compound  symmetry  case  functional  remark  isotropic ¹⁷⁷Hf hyperfine coupling a [MHz]  axial ¹⁷⁷Hf hyperfine coupling b (A∥ = a + 2b) [MHz]
monoclinic HfO2  P21/c  La_Hf–Zr_Hf complex, charge 0, spin 1/2, about C1 symmetry, nucleus: Hf with 7 O at 2.03 to 2.22 Å, 3.12 Å from the atom with the most spin  DD-PBE0 on HSE06 geometries  the isotropic part lacks core polarization  -7.11  -0.30